Calculations on HgPO2I [P21/m] with rVV10 (remark: doubtful: it relaxed to a cell whose proportions differ from the given one's by over 8%) yield a conduction-band effective mass of 0.69 m0. With PBEsol, we obtain for TiZr₃Nb₂N₆ [P6̄m2] a C33 of 586.3 GPa, a C44 of 120.0 GPa, a Hill-averaged Poisson ratio of 0.272, a speed of sound (longitudinal, polycrystalline) of 8.134 km/s, a S-wave velocity of the polycrystalline material of 4.549 km/s and a Debye temperature from elastic constants of 680.2 K. With PBEsol, we obtain for MgCdO₂ [Pmmn] a bulk modulus of 150 GPa. With PBEsol, we obtain for TaTiSi₂P₂ [P4mm] a computed energy gap of 0.00 eV.